formula & space group & case & functional & remark & result \\
\hline
glassy AlN & - & one H2 molecule, lowest-energy site in one cell, centered 2.37 Å from the nearest atom of the pristine glass, shortest contact H–N 2.21 Å & r2SCAN on r2SCAN+rVV10 geometries & not checked against measurements; a learned potential made the glass; for the intact gas, which may also react with the glass & solution energy E$_{sol}$ (gas-phase reference, negative = bound) 0.25 eV \\
monoclinic HfO$_2$ & P2$_1$/c, #14 & Au$_\text{Hf}$, charge state -3 & r²SCAN & such values missed their lab check, which had only other elements; the frozen core may make Hf's shifts 10 to 20% too large & ΔE$_B$(Hf 4f) w.r.t. perfect bulk (initial-state approx., 1 atom, 3.0 Å from defect center) -0.62 eV; ΔE$_B$(Hf 4f) w.r.t. perfect bulk (initial-state approx., 1 atom, 3.5 Å from defect center) -0.60 eV; ΔE$_B$(Hf 4f) w.r.t. perfect bulk (initial-state approx., 1 atom, 3.6 Å from defect center) -0.45 eV; ΔE$_B$(Hf 4f) w.r.t. perfect bulk (initial-state approx., 1 atom, 3.7 Å from defect center) -0.88 eV; ΔE$_B$(Hf 4f) w.r.t. perfect bulk (initial-state approx., 1 atom, 3.8 Å from defect center) -0.67 eV; ΔE$_B$(Hf 4f) w.r.t. perfect bulk (initial-state approx., 1 atom, 3.9 Å from defect center) -0.78 eV \\
InGaZnO$_4$ & P2/m, #10 & Hf$_\text{In}$-Li$_\text{Zn}$ pair, ordered-cation model, ground-state structure for each q & DD-r2SCAN & the pair may not be bound; not checked against measurements & (+/2+) double donor level above the valence band 0.69 eV; pressure coefficient of the (+2/+1) charge transition level with respect to the valence band edge -27 meV/GPa; pressure coefficient of E$_C$ − ε(+2/+1) 50 meV/GPa \\
the reaction SiH2CH3* → CH3* + SiH2* on Si-terminated NiSi2(111) & - & - & harmonic transition-state theory on optB88-vdW//rev-vdW-DF2 & the same calculation in rev-vdW-DF2 missed its lab check on barriers & decadic logarithm of the forward rate coefficient in s⁻¹ at 200 °C -3.1; decadic logarithm of the forward rate coefficient in s⁻¹ at 300 °C -0.5; decadic logarithm of the forward rate coefficient in s⁻¹ at 400 °C 1.3; log10 k$_b$ (s⁻¹ per site, unit coverages) at 300 °C 0.1 \\
CaAu$_2$Si$_2$ & I4/mmm, #139 & r2SCAN-optimized geometry & HSE & - & average carrier speed at the Fermi level 11.0 ×10⁵ m/s \\
OH-terminated m-ZrO$_2$(-111) (4.5 bridging OH nm⁻²) & - & surface Zr atom (bonded to 6 O, and to O of the adsorbate; 1.7 Å below the adsorbate-free surface's top heavy atom) beside intact adsorbed MeOH, θ = 0.75 nm⁻² & r2SCAN on r2SCAN+rVV10 geometries & a bond of the surface opens & Q$_{Bader}$ of Zr (ground state) 2.65 e; final-state Bader charge of Zr, including the core-hole charge 2.69 e \\
4H-SiC & - & B$_\text{C}$-B$_\text{C}$ pair, 4H polytype, charge -1, spin 1/2, on the quasi-cubic site of C and the quasi-cubic site of C, about Cs symmetry, nucleus: Si with 3 C at 1.89 to 1.91 Å and 1 B at 1.92 Å, 1.92 Å from the atom with the most spin, mean of 2 alike & PBEsol on HSE06 geometries & the isotropic part lacks core polarization & ²⁹Si a$_{iso}$ 10.3 MHz; A$_{dip}$(²⁹Si) (A∥ = A$_{iso}$ + 2A_dip) 0.21 MHz \\
Si(100)-(2×1):H with one H per dimer atom & - & etch step (*Si)SiBr3 → *SiBr + SiBr2(g) (SiBr2 leaving; once the site has reacted with 2 HBr), in-plane cell area of 1.18 nm² & transition-state theory on rev-vdW-DF2//r2SCAN+rVV10 & r2SCAN+rVV10 missed its lab check on barriers; the products lie above the transition state; the saddle may be that of another motion & common logarithm of the barrier-crossing rate coefficient in s⁻¹ at 25 °C -7.5; common logarithm of the barrier-crossing rate coefficient in s⁻¹ at 250 °C 1.3; common logarithm of the barrier-crossing rate coefficient in s⁻¹ at 600 °C 6.1 \\